According to DFT-r2SCAN, Ba5PdAu2N in Cmc21 has a Fermi-level density of states of 0.60 per eV per atom.
According to r2SCAN+rVV10, C16H13FN2O2 in P-1 has a m_e* (DOS) of 8.2 mₑ, a conduction-band effective DOS at 300 K of 5.9e+20 per cm³, an energy separation to the next conduction band of 0.01 eV, a hole eff. mass of 6.3 mₑ, a hole density-of-states effective mass of 6.6 mₑ and an effective density of states in the valence band at 300 K of 4.3e+20 per cm³.
According to DFT-r2SCAN, Li2YbSnO4 in Imm2 has a V/N of 11.5 Å^3/atom.
At the DFT-r2SCAN level, Ba3Pd2Au4 in C2/m shows a Fermi-level density of states of 0.33 per eV per atom.
At the r2SCAN+rVV10 level, Tl3Y2SbSe6 in C2/m shows a V/N of 28.5 Å^3/atom.
According to DFT-HSE06, BaMn(CO3)2 in R-3 has a calculated direct gap E_g^dir of 5.15 eV.
According to DFT-r2SCAN, ordered Mg0.5Zn0.5Au in P4/mmm has a magnitude of the Zn quadrupole coupling constant of 3.34 MHz and a frequency of the uppermost Zn NQR line of 1.00 MHz.
According to DFT-r2SCAN, BiAm3O3 in C2/m has a mean net atomic charge of Bi from Bader analysis of -1.11 e, a mean net atomic charge of Am from Bader analysis of 1.71 e and a mean net atomic charge of O from Bader analysis of -1.34 e.
According to DFT-r2SCAN, CaTeO4 in P2/c has a Pugh's ratio B/G of 2.10, a longitudinal wave velocity of 6.05 km s⁻¹, a transverse speed of sound of 3.26 km s⁻¹, an average elastic wave velocity v_m of 3.64 km s⁻¹, a θ_D of 460 K and a minimum phonon thermal conductivity of 1.3 W/m·K.
According to DFT-r2SCAN, Y3Mg3CuGaAl in P-6 has a resistivity × MFP, worst axis of 87.0 ×10⁻¹⁶ Ω m².
According to DFT-r2SCAN, BaGeF6 in R-3 has a number of 5p electrons per barium atom in filled states of 6.0, a mean energy of the filled barium 5p states measured from the valence band edge of -8.37 eV, a number of 4s electrons per germanium atom in filled states of 0.5, a mean energy of the filled germanium 4s states measured from the valence band edge of -6.34 eV, a number of 4p electrons per germanium atom in filled states of 0.7 and a mean energy of the filled germanium 4p states measured from the valence band edge of -3.67 eV.
According to DFT-r2SCAN, YSc2Mg in P4mm has a mean Bader atomic volume of yttrium of 25.3 Å^3, a mean Bader atomic volume of scandium of 23.4 Å^3 and a mean Bader atomic volume of magnesium of 29.0 Å^3.
According to DFT-r2SCAN, the 121Sb nuclear gamma resonance (NGR) spectrum of SrRh2Sb2 in I4/mmm has a chemical isomer shift of antimony with respect to InSb of 1.19 mm/s, a quadrupole coupling eQV_zz at the Sb site of -7.06 mm/s, a principal component of the electric field gradient at the antimony site of 16.1 ×10²¹ V/m² and an antimony electric field gradient (EFG) asymmetry parameter of 0.00.
At the r2SCAN+rVV10 level, NdBrF2 in R-3m shows an effective mass of electrons of 2.30 mₑ.
According to DFT-r2SCAN, BaNiZr2N4 in Cmcm has a principal component of the electric field gradient at the barium site of 13.4 ×10²¹ V/m², a barium electric field gradient (EFG) asymmetry parameter of 0.68, a magnitude of the Ba quadrupole coupling constant of 76.5 MHz, a frequency of the uppermost Ba NQR line of 41.1 MHz, a principal component of the electric field gradient at the nickel site of -2.66 ×10²¹ V/m² and a nickel electric field gradient (EFG) asymmetry parameter of 0.52.
At the r2SCAN+U level, Mg2NiTa2O8 in C2/c shows a B_0 of 160 GPa.
At the DFT-HSE06 level, BaZrF6 in Cmme shows a calculated energy band gap of 8.72 eV.
According to DFT-r2SCAN, YGa in Cmcm has a closest Ga–Ga contact distance of 2.59 Å and a first-neighbor distance r(Y–Ga) of 3.05 Å.
At the DFT-r2SCAN level, Fe2PdPt4Cu in P4mm shows a volume scaling exponent of the magnetic moment of 0.40 and a bulk modulus (K) of 217 GPa.
According to DFT-r2SCAN, Ni6GaSe2 in I4mm has an ω_p of 2.37 eV, a r.m.s. Fermi speed of 2.34 ×10⁵ m/s, a figure of merit ρ_0λ of 22.7 ×10⁻¹⁶ Ω m², a lowest Drude plasma frequency of 1.85 eV, a ħω_p (max) of 2.60 eV and a ρλ product along the best axis of 18.5 ×10⁻¹⁶ Ω m².
At the r2SCAN+U level, FeAlF6 in P-31c shows a Neel temperature of 5.5 K, a molecular-field ordering temperature of 7.9 K, a Curie–Weiss θ of -8.9 K, a bandwidth of spin-wave excitations of 0.87 meV, a maximum spin-wave velocity of 0.58 km s⁻¹ and a magnon velocity (minimum) of 0.23 km s⁻¹.
According to r2SCAN+U, CrTa2O5N in P21 has a net magnetization of 0.00 μB/atom.
According to DFT-r2SCAN, La2Rh2Ge in C2/c has a resistivity × MFP, worst axis of 27.8 ×10⁻¹⁶ Ω m².
At the DFT-r2SCAN level, HfMn6Sn6 in P6/mmm (remark: metallic, and in good metals electrons carry most of the heat) shows a Pugh's ratio B/G of 1.29, a longitudinal wave velocity of 4.01 km s⁻¹, a transverse speed of sound of 2.48 km s⁻¹, an average elastic wave velocity v_m of 2.73 km s⁻¹, a θ_D of 306 K and a minimum phonon thermal conductivity of 0.71 W/m·K.